DFT results

## Fe2CrCSn (P4/mmm, No. 123), uniaxial strain ∥ [001]: +3%
HSE06 results
net spin moment: 2.0 μB/atom

## ordered W0.5Mo0.5S1.75Se0.25 (P3m1, No. 156), -1.5% (0001) biaxial strain
HSE06+D3(BJ) results
V/N: 17 Å^3/atom